Computed values

Formula; Space group; Case; Method; Remark; Result
TaVC2 (tantalum vanadium carbide); R-3m, #166; substitutional titanium on the tantalum site, site fraction 1/7; r2SCAN; -; substitution energy -0.97 eV
K2Hg2BiSb (potassium mercury bismuth antimonide); P-6m2, #187; substitutional indium on the mercury site (next to 3 Sb), site fraction 1/8; PBE0; doubtful; "net spin moment of the cell 0.000 μB; largest spin moment on one atom 0.000 μB"
Ca2PbO4 (calcium lead oxide); Pbam, #55; (010) slab, 4.9 Å thin film; r2SCAN; -; electron affinity 2.93 eV
intermetallic CoAl3; Pm-3m, #221; substitutional gallium on the aluminum site, site fraction 1/24; PBEsol; -; density of states within about 0.4 eV of the Fermi level 0.405 states/eV per atom
PbSnO2 (lead tin oxide); P4mm, #99; 2D form, 3L; PBE0@PBE; -; computed smallest direct gap 1.681 eV
SrTl; P4/mmm; under +2.4% of biaxial strain in the (001) plane; PBEsol; -; density of states within about 0.4 eV of the Fermi level 0.583 states/eV per atom
CdZnSe2; P3m1; (11-20) surface, 10.3 Å film; r²SCAN+D3(BJ)-ATM; -; ionization potential 5.99 eV
cubic perovskite BaZrO3; -; neutral barium monovacancy, 40-atom supercell, referenced to the pure elements; SevenNet-0 (machine-learned potential); -; formation energy 7.65 eV
ordered W0.5Mo0.5S0.5Se1.5; Pmn21, #31; substitutional vanadium on the molybdenum site, site fraction 1/4; r²SCAN+rVV10; doubtful: the moment doesn't fit the electron count, so bands are partly filled on this k-mesh; "net spin moment of the cell 0.742 μB; largest spin moment on one atom 0.581 μB"
(11-20) ordered Ga0.5Al0.5N surface; R3m, #160; 9.4 Å thin film; WC; -; ionization potential 5.76 eV
Ti12In2GaSn; P-6m2; -; PBEsol; -; "density of states within about 0.4 eV of the Fermi level 1.144 states/eV per atom; shear modulus (Hill average) 46.90 GPa; Young's modulus (Hill average) 124.8 GPa; elastic constant C11 184.5 GPa; elastic constant C12 103.6 GPa; elastic constant C13 73.06 GPa"
InGaN2; P-4m2; -; PBEsol; -; "lattice constant a 3.334 Å; lattice constant c 4.777 Å"
marcasite-type RuAs2; -; neutral arsenic-on-ruthenium antisite defect, 24-atom simulation cell, Ru-rich chemical potentials; SevenNet-0 (machine-learned potential); -; formation energy 2.02 eV
ordered In0.5Ga0.5Se; -; 2D form; revPBE+D3(BJ); doubtful; ionization potential 5.92 eV
(11-20) intermetallic TlPb surface; R-3m, #166; 8.6 Å thin film; LDA; -; "mean distance to the nearest neighbour 3.265 Å; distance between the film's outermost nuclei 6.582 Å; shortest distance between two atoms 3.190 Å"
FeNi3B2 (iron nickel boride); Fmm2, #42; (110) slab, 3.6 Å thin film; PET-OMat-S (machine-learned potential); not the ground state; surface energy 2.21 J/m²